First-principles data

monoclinic B7 N4 P3 [Cm, no. 8], two-dimensional (2D) nanosheet, 1-layer / TASK / electron affinity: 2.33 eV
tetragonal Ru5 Ta4 Zn1 [P4/mmm, no. 123], V_Ta⁰ center (8-fold site), supercell size: 40 atoms, reference: pure elements / PET-MAD-S 1.6 (machine-learned potential) / formation energy: 0.70 eV
trigonal Ga5 In1 N5 Sb1 [P3m1, no. 156], Fᵢ⁰ center, 36-atom supercell / r²SCAN+SOC / density of states within about 0.4 eV of the Fermi level: 0.087 states/eV per atom
monoclinic Ba1 Ca1 Sn2 Zn2 [Cm, no. 8] / PBEsol / density: 5.738 g/cm³ / mean distance to the nearest neighbour: 2.916 Å / mean distance from Ca to its 14 nearest neighbours: 3.332 Å / mean distance from Ba to its 14 nearest neighbours: 3.742 Å
orthorhombic Cu2 Si1 Te3(010) slab [Fdd2, no. 43], 6.2 Å thick layer / PBEsol / surface energy: 0.30 J/m2
D022 TaPd₃, Sc_Ta center, 11.1% Sc doping / HSE06 / density of states within about 0.4 eV of the Fermi level: 0.278 states/eV per atom
CoNiAs [F-43m], (110) surface, 9.5 Å film / r²SCAN+rVV10 / surface energy: 1.75 J/m2
cubic Ag1 B1 C4 N4 [P-43m, no. 215], Cl_C center, 3.57% Cl doping / r²SCAN+D4 / net spin moment of the cell: 1 μB / largest spin moment on one atom: 0.604 μB
rhombohedral Ir3 Zn2(10-11) slab [R-3m, no. 166], 4.7 Å thick layer / PBEsol / density of states within about 0.2 eV of the Fermi level: 1.328 states/eV per atom
orthorhombic Mn1 Ni1 S4 [Imma, no. 74], N_S center (next to 2 Mn and 1 Ni), 6.25% N doping / PBEsol (remark: not the ground state) / density of states within about 0.4 eV of the Fermi level: 0.452 states/eV per atom / spin polarisation near the Fermi level: -12.72 % / net spin moment of the cell: 8.942 μB / largest spin moment on one atom: 2.458 μB
hexagonal Ag1 Ni1 S2 [P6₃/mmc, no. 194] / r²SCAN / density of states within about 0.2 eV of the Fermi level: 0.655 states/eV per atom
tetragonal As1 Sc4 Te4 [I4/m, no. 87] / PET-OMAD-S (machine-learned potential) / formation energy: -1.22 eV/atom
orthorhombic Au2 Bi1 Sn1 [Pmmn, no. 59] / r²SCAN / density of states within about 0.2 eV of the Fermi level: 0.396 states/eV per atom
Pt4Ag5 [I4/mmm], neutral Pt-on-Ag antisite (next to 6 Ag and 6 Pt), 27-atom cell, Ag-rich / r²SCAN / formation energy: 0.12 eV
cubic Cu7 Rh1 [Fm-3m, no. 225], Rh_Cu⁰ center (next to 12 Cu), 32-atom supercell / HSE06 / density of states within about 0.4 eV of the Fermi level: 0.360 states/eV per atom
monoclinic Ag2 Se4 Tl2 U1(010) slab [C2/m, no. 12], 4.2 Å thick layer / BEEF-vdW (remark: doubtful: it includes the strain energy of another functional's geometry) / surface energy: 0.40 J/m2
orthorhombic N2 Sc1 Y1 [Pmm2, no. 25], V_Sc⁰ center (site 2 of 4), supercell size: 32 atoms, reference: pure elements / LDA (remark: doubtful: it includes the strain energy of another functional's geometry) / formation energy: 9.41 eV
Rb2LiCrI6, (10-10) film, about 14 Å thick (on the ordered crystal's own axes), with Cl for the outermost I / HSE03 / calculated band gap: 1.89 eV
orthorhombic Al4 Ca2 Pd1 Pt5 [Cmmm, no. 65] / SevenNet-0 (machine-learned potential) / transverse speed of sound in a polycrystal: 2.031 km/s / elastic Debye temperature: 259.5 K
orthorhombic Al2 Co1 Nb4 Ni5 [Amm2, no. 38] / r²SCAN / density: 8.126 g/cm³ / mean distance to the nearest neighbour: 2.492 Å / lattice constant a: 7.687 Å / lattice constant b: 4.872 Å / lattice constant c: 8.491 Å / mean distance from Co to its 12 nearest neighbours: 2.614 Å
rhombohedral Ag1 Au3 Zn4(11-20) slab [R-3m, no. 166], 4.4 Å thick layer / optPBE-vdW / density of states within about 0.2 eV of the Fermi level: 0.360 states/eV per atom
Se1 Sn1 Te1, In_Sn center in a sheet, substitution level 1/8 / rev-vdW-DF2 / substitution energy: -0.09 eV
Ba2La2CoTe2O12 [R-3], neutral La vacancy, 38-atom cell / PBEsol (remark: doubtful) / calculated widest gap near the Fermi level: 0.299 eV
hexagonal O4 P1 Tl3 [P6₃, no. 173], Pb_Tl center, 16.7% Pb doping / HSE06 / calculated widest gap near the Fermi level: 3.158 eV / calculated gap between filled and empty levels: 0.000 eV
monoclinic Ag2 Se8 Sn3(100) slab [C2/m, no. 12], 12.5 Å thick layer / HSE06 (remark: doubtful: it includes the strain energy of another functional's geometry) / surface energy: -0.06 J/m2
Sc6FeSe2 [P-62m] / LDA / density of states within about 0.2 eV of the Fermi level: 1.092 states/eV per atom
orthorhombic Au3 Sb2(010) slab [Ibam, no. 72], 22.7 Å thick layer / PBEsol / surface energy: 0.51 J/m2
orthorhombic Ge3 Ru1 V12 [Pmmm, no. 47], Vac_V⁰ center (site 3 of 5), supercell size: 32 atoms, reference: pure elements / SevenNet-0 (machine-learned potential) / formation energy: 1.93 eV
cubic Hf1 V4 Zr1 [F-43m, no. 216], Vac_Zr⁰ center, 24-atom supercell / PBEsol / density of states within about 0.4 eV of the Fermi level: 1.483 states/eV per atom
Ti2Se [C2/m], (110) surface, 9.8 Å film / PBEsol / work function: 3.58 eV
Al5P3Sb2 [Imm2] / LDA (remark: doubtful) / electron effective mass: 0.34 m_e
cubic C7 Ge1 Si8 [F-43m, no. 216], Cᵢ⁰ center, 64-atom supercell / r²SCAN / net spin moment of the cell: 2 μB / largest spin moment on one atom: 0.314 μB